First-principles data

When a (0001)-oriented α-gallium sesquioxide surface (9.0-Å-thick slab) is calculated with r²SCAN+D3(BJ), the ionization potential is 7.06 eV. We ran PBEsol on a neutral Pt monovacancy (V<sub>Pt</sub>) in BaRhPtIn<sub>2</sub> [P4/nmm] (relative to the pure elements, supercell of 30 atoms) and found that its formation energy is 1.60 eV. We ran BEEF-vdW on a (11-20)-oriented SrIr<sub>2</sub>CuGa<sub>4</sub> surface [R-3m] (10.6-Å-thick slab) (remark: doubtful: it includes the strain energy of another functional's geometry) and found that its surface energy is 0.91 J/m². We ran LDA on a (100)-oriented ZrTi<sub>2</sub>GeO<sub>8</sub> surface [Cmm2] (9.7-Å-thick slab) (remark: doubtful: it includes the strain energy of another functional's geometry) and found that its surface energy is 1.09 J/m². When Hf<sub>2</sub>NiSi<sub>2</sub> [P4/mbm] is calculated with MACE-MPA-0 (machine-learned potential), the formation energy is -0.76 eV per atom. We ran HSEsol on a (001)-oriented SrCuSn<sub>2</sub> surface [Cmcm] (6.8-Å-thick slab) (remark: doubtful) and found that its density of states within about 0.2 eV of the Fermi level is 0.469 states/eV per atom. When Ni substituting for Au in YPtAuIn [F-43m] (1 in 8) is calculated with r2SCAN, the lattice constant a is 6.835 Å, the mean distance from the doped site to its 8 nearest neighbours is 2.896 Å and the change in volume per atom is -1.104 %. When a (10-10)-oriented TaCrN surface [P31m] (17.5-Å-thick slab) is calculated with HSE06 (remark: doubtful: it includes the strain energy of another functional's geometry), the surface energy is 2.63 J/m². When a (11-20)-oriented YbPt<sub>2</sub>B surface [P6<sub>2</sub>22] (8.9-Å-thick slab) is calculated with r2SCAN, the mean distance to the nearest neighbour is 2.245 Å, the distance between the film's outermost nuclei is 8.199 Å and the shortest distance between two atoms is 1.939 Å. We ran LDA on ScHf4Zn5 [P4/mmm] and found that its density of states within about 0.4 eV of the Fermi level is 0.605 states/eV per atom. When a neutral Mo monovacancy (V<sub>Mo</sub>) (site 3 of 3) in WMo<sub>3</sub>S<sub>3</sub>Te<sub>5</sub> [Pm] (relative to the pure elements, supercell of 24 atoms) is calculated with rVV10, the formation energy is 3.38 eV. When GdCuAl<sub>4</sub>Ge<sub>2</sub> [C2/m] is calculated with PBEsol, the density of states within about 0.4 eV of the Fermi level is 0.529 states/eV per atom, the spin polarisation near the Fermi level is -61.77 % and the largest spin moment on one atom is 6.952 μB.